Calculated properties

crystal  symmetry  method  remark  result
FeCo4Al  C2/m  r²SCAN+rVV10  -  maximum local moment m_max 2.98 μB; magnetization 1.65 T; magnitude of the spin polarization at the Fermi level 60 %; energy change from FM to the most stable non-FM ordering 60 meV per magnetic atom
Cd3Zn12RuSe16  I-42m  DFT-r2SCAN  the magnetic order is undecided  maximum local moment m_max 1.28 μB; magnetization 0.03 T; energy change from FM to the most stable non-FM ordering -1 meV per magnetic atom
Co4Pt  P2_1/m  r²SCAN+rVV10  -  maximum local moment m_max 2.02 μB; magnetization 1.57 T; magnitude of the spin polarization at the Fermi level 65 %; energy change from FM to the most stable non-FM ordering 121 meV per magnetic atom
Tl3UF7  Cm  r²SCAN+rVV10  the magnetic order is undecided  maximum local moment m_max 1.64 μB; magnetization 0.11 T; energy change from FM to the most stable non-FM ordering 0.0 meV per magnetic atom